Computed values

H interstitial in amorphous InGaZnO<sub>4</sub>, structure 1, 168 atoms per cell, E<sub>F</sub> = E<sub>C</sub>, μ = ½E(H<sub>2</sub>) by HSE06 (relaxed in HSE06) (remark: a learned potential made the glass; the activation energy is too high, to judge by measurements) -> formation plus migration energy for long-range diffusion, from the lowest-energy site, charge state +1 0.33 eV